CCSD(T)//ωB97X-D3(BJ) gives gaseous BOCl2 (name: dichlorooxoboron) (remark: not checked against measurements; not a one-electron transition, so may not be a spectrum's first strong band) a first vertical ionization energy of 12.33 eV.
PBE0-D3(BJ)//ωB97X-D3(BJ) gives gaseous SbH2(NCO) (name: dihydrido(isocyanato)antimony) (remark: not checked against measurements) a first vertical ionization energy of 9.67 eV, an ionization energy (adiabatic) of 9.34 eV, an AEA of 0.85 eV and a first VDE of the corresponding monoanion of 2.18 eV.
CCSD(T)//ωB97X-D3(BJ) predicts that gaseous P(SiH3)2 (name: bis(silyl)phosphorus) (remark: not checked against measurements) has a first vertical ionization energy of 9.15 eV, an AIE (cation rearranges) of 7.37 eV, an E(neutral) − E(anion) with both at the neutral equilibrium geometry of 2.12 eV, an AEA of 2.37 eV and a first VDE of the corresponding monoanion of 2.62 eV.
ωB97M-V//ωB97X-D3(BJ) gives gaseous GeCl2(NMe2) (name: dichloro(dimethylamido)germanium) (remark: not checked against measurements; spin-contaminated) a first vertical ionization energy of 8.29 eV.
ωB97M-V//ωB97X-D3(BJ) gives gaseous Pt(O2CH)2 (name: bis(formato)platinum) (remark: not checked against measurements) a first vertical ionization energy of 9.60 eV, an ionization energy (adiabatic) of 9.43 eV, an E(neutral) − E(anion) with both at the neutral equilibrium geometry of 0.23 eV, an adiabatic electron affinity (AEA) for forming the rearranged anion of 1.92 eV and an E(neutral) − E(anion) at the rearranged anion geometry of 3.79 eV.
ωB97M-V//ωB97X-D3(BJ) predicts that gaseous TaH3 (name: tantalum trihydride) (remark: not checked against measurements) has a first vertical ionization energy of 7.94 eV, an ionization energy (adiabatic) of 7.74 eV, an E(neutral) − E(anion) with both at the neutral equilibrium geometry of 0.66 eV, an AEA of 0.85 eV and a first VDE of the corresponding monoanion of 1.03 eV.
ωB97M-V//ωB97X-D3(BJ) gives gaseous TeH(SiMe3) (name: hydrido(trimethylsilyl)tellurium) (remark: not checked against measurements) a first vertical ionization energy of 8.15 eV and an ionization energy (adiabatic) of 7.90 eV.
CCSD(T)//ωB97X-D3(BJ) gives gaseous W(O)H2 (name: dihydridooxotungsten) (remark: not checked against measurements) a first vertical ionization energy of 9.48 eV, an ionization energy (adiabatic) of 8.30 eV and an E(neutral) − E(anion) with both at the neutral equilibrium geometry of 1.32 eV.
B2GP-PLYP-D3(BJ)//ωB97X-D3(BJ) gives gaseous Co(CO)2(NO)(OH2) (name: aquadicarbonyl(nitrosyl)cobalt) (remark: not checked against measurements) a first vertical ionization energy of 7.73 eV, an ionization energy (adiabatic) of 6.75 eV, an adiabatic electron affinity (anion is a weakly bound complex of fragments) of 1.50 eV and a vertical detachment energy (VDE) of the anion as a loosely bound fragment complex of 2.29 eV.
PBE0-D3(BJ)//ωB97X-D3(BJ) predicts that gaseous SeMeBr (name: bromo(methyl)selenium) (remark: not checked against measurements) has a first vertical ionization energy of 8.60 eV, an ionization energy (adiabatic) of 8.52 eV, an E(neutral) − E(anion) with both at the neutral equilibrium geometry of 0.41 eV, an AEA of 1.60 eV and a first VDE of the corresponding monoanion of 2.78 eV.
PBE0-D3(BJ)//ωB97X-D3(BJ) gives gaseous Zn(SH) (name: (sulfanyl)zinc) (remark: not checked against measurements) a first vertical ionization energy of 8.25 eV, an ionization energy (adiabatic) of 8.19 eV, an E(neutral) − E(anion) with both at the neutral equilibrium geometry of 1.47 eV, an AEA of 1.67 eV and a first VDE of the corresponding monoanion of 1.90 eV.
CCSD(T)//ωB97X-D3(BJ) gives gaseous BEt3 (name: triethylborane) a first vertical ionization energy of 10.19 eV and an ionization energy (adiabatic) of 9.23 eV.